First-principles data

crystal  space group  functional  energy of formation [eV/atom]
HoHg$_{2}$  P$\bar{6}$2m  DFT (PBEsol)  -0.54
Pt$_{4}$SbTe$_{7}$  P3m1  optB86b-vdW  -0.38
YRu4P12  Im-3  r2SCAN meta-GGA  -0.72
MgFe(CO3)2  R-3  r²SCAN+U  -1.96